When Na$_2$H$_4$NiSe$_2$O$_{10}$ (P$\bar{1}$) is calculated with GGA-PBEsol, the net magnetic moment μ is 0.11 Bohr magnetons per atom. When InCrO$_3$ (R3c) is calculated with DFT-LDA, the net magnetic moment μ is 0.60 Bohr magnetons per atom. We ran GGA-PBE on IrCoAl$_2$ (P4/mmm) and found that its net magnetic moment μ is 0.06 Bohr magnetons per atom. When AlCo (R$\bar{3}$m) is calculated with MS2, the net magnetic moment μ is 0.41 Bohr magnetons per atom. We ran r²SCAN on Ni$_5$TlF$_{12}$ (Cmmm) and found that its net magnetic moment μ is 0.08 Bohr magnetons per atom. We ran GGA-PBEsol on RhCo3Pt (R3m) and found that its net magnetic moment μ is 1.17 Bohr magnetons per atom. When cubic perovskite calcium manganite (at 7.5 GPa) is calculated with r²SCAN, the net magnetic moment μ is 0.00 Bohr magnetons per atom. When Ba2ZrRuO6 (P4/mmm) is calculated with GGA-PBEsol (remark: doubtful), the net magnetic moment μ is 0.07 Bohr magnetons per atom. When MgCu6O7 (C2/m) is calculated with DFT-LDA, the net magnetic moment μ is 0.00 Bohr magnetons per atom. When TiV$_2$NbO$_8$ (Pmmm) (+0.8% uniaxial strain along [100]) is calculated with DFT-LDA, the net magnetic moment μ is 0.23 Bohr magnetons per atom. When CdMn4S5 (R-3m) (+0.75% biaxial strain in the (0001) plane) is calculated with PW91, the net magnetic moment μ is 1.77 Bohr magnetons per atom. When BaSr$_2$Ru$_3$O$_9$ (P4/mmm) (+1% biaxial strain in the (100) plane, other dimensions held) is calculated with GGA-PBEsol (remark: doubtful), the net magnetic moment μ is 0.33 Bohr magnetons per atom.